In experiments on bulk Mo3Al2C (β-Mn type, P4332), the band gap is 0 eV (a metal, no gap). The (0 0 1) facet of beta-Mn-type Mo₃Al₂C (3.4 Å thick layer) was studied in DFT-HSE06, where its calculated E_g equals 0.00 eV.
Within DFT-PBEsol, the (1 1 0) facet of ordered Hf₀.₇₅Zr₀.₂₅Fe [P4/mmm, No. 123] (8.8 Å thick layer) is found to have a work function Φ of 4.33 eV.